Calculated properties

## RhCu (Cmmm)
GGA-PBEsol results
DOS within ~0.2 eV of E_F: 1.228 states/eV per atom
average band velocity magnitude at E_F: 3.609 10⁵ m/s

## AuGaAl (F4̄3m)
GGA-PBEsol results
DOS within ~0.2 eV of E_F: 0.292 states/eV per atom
average band velocity magnitude at E_F: 11.54 10⁵ m/s
Hill shear modulus: 29.86 GPa
VRH Young's modulus: 81.97 GPa
elastic constant C11: 132.6 GPa
elastic constant C12: 94.79 GPa

## Ag₂In (P6₃/mmc), at a pressure of 6 GPa
GGA-PBE results
DOS within ~0.2 eV of E_F: 0.224 states/eV per atom

## hcp Ag, -3% biaxial strain parallel to (0001)
revPBE+D3(BJ) results
DOS within ~0.2 eV of E_F: 0.277 states/eV per atom
average band velocity magnitude at E_F: 13.67 10⁵ m/s
average of the two in-plane principal stresses (tension taken as positive): -7.707 GPa

## Ti₂CS₂ (I4/mmm), -0.5% biaxial strain parallel to (001)
r²SCAN+rVV10 results
remark: doubtful
DOS within ~0.2 eV of E_F: 0.187 states/eV per atom

## HfTaW₄ (F4̄3m), in the HfZrW₄ lattice
r2SCAN meta-GGA results
DOS within ~0.2 eV of E_F: 0.425 states/eV per atom

## Si₃C (P2₁/m), in the Ge₃C lattice
r2SCAN meta-GGA results
DOS within ~0.2 eV of E_F: 0.146 states/eV per atom

## ZrTi₂N₃ (P3̄m1)
LDA (VWN) results
DOS within ~0.2 eV of E_F: 0.371 states/eV per atom

## HfCo2 (Fd-3m), on the lattice of TiCo2
GGA-PBE results
DOS within ~0.2 eV of E_F: 1.146 states/eV per atom
largest local magnetic moment (spin contribution): 0.000 μ_B

## Sr₂HfRuO₆ (P4/mmm)
GGA-PBE results
DOS within ~0.2 eV of E_F: 0.480 states/eV per atom

## Ta₂NbWC₄ (P6̄m2)
r2SCAN meta-GGA results
DOS within ~0.2 eV of E_F: 0.623 states/eV per atom

## InBN₂ (P6̄m2)
DFT-LDA results
DOS within ~0.2 eV of E_F: 0.110 states/eV per atom

## Zr₂CN (R3̄m), -0.5% biaxial strain parallel to (0001)
LAK results
DOS within ~0.2 eV of E_F: 0.232 states/eV per atom
average band velocity magnitude at E_F: 8.771 10⁵ m/s

## GaS (F4̄3m)
DFT-LDA results
DOS within ~0.2 eV of E_F: 0.856 states/eV per atom
average band velocity magnitude at E_F: 3.822 10⁵ m/s
relative energy vs. the R3̄m polymorph: 462.2 meV per atom

## MnNiAsBr (P3m1), at a pressure of 4 GPa
GGA-PBEsol results
DOS within ~0.2 eV of E_F: 0.498 states/eV per atom
average band velocity magnitude at E_F: 2.916 10⁵ m/s
DOS spin polarization near E_F: 43.76 %
largest local magnetic moment (spin contribution): 3.084 μ_B

## ZrVC₂ (R3̄m), uniaxial strain ∥ [112̄0]: -2.4%
r2SCAN meta-GGA results
DOS within ~0.2 eV of E_F: 0.428 states/eV per atom
average band velocity magnitude at E_F: 4.196 10⁵ m/s

## W₂AgPt (Pmm2)
SCAN results
DOS within ~0.2 eV of E_F: 0.449 states/eV per atom
average band velocity magnitude at E_F: 4.663 10⁵ m/s

## Pb₂MnN₂ (I4/mmm)
r²SCAN+rVV10 results
DOS within ~0.2 eV of E_F: 0.285 states/eV per atom
largest local magnetic moment (spin contribution): 3.559 μ_B

## NiAg (R-3m)
WC results
remark: doubtful
DOS within ~0.2 eV of E_F: 1.023 states/eV per atom

## Cu₅NiSn₂ (Pmm2), uniaxial strain ∥ [001]: +1.2%
GGA-PBEsol results
DOS within ~0.2 eV of E_F: 0.338 states/eV per atom
σ (uniaxial, tension positive): 1.169 GPa

## hcp La (P63/mmc), -1.6% biaxial strain in the (0001) plane
revPBE+D3(BJ) results
DOS within ~0.2 eV of E_F: 1.752 states/eV per atom
average band velocity magnitude at E_F: 4.022 10⁵ m/s
average of the two in-plane principal stresses (tension taken as positive): -0.909 GPa

## NbP (Fm3̄m)
WC results
DOS within ~0.2 eV of E_F: 0.755 states/eV per atom

## WReS2Se2 (P-6m2), +1.5% biaxial strain in the (0001) plane
r²SCAN+D3(BJ) results
DOS within ~0.2 eV of E_F: 0.562 states/eV per atom
strain energy: 4.408 meV per atom
average of the two in-plane principal stresses (tension taken as positive): 2.200 GPa

## rocksalt TiN
SCAN results
DOS within ~0.2 eV of E_F: 0.406 states/eV per atom
average band velocity magnitude at E_F: 7.348 10⁵ m/s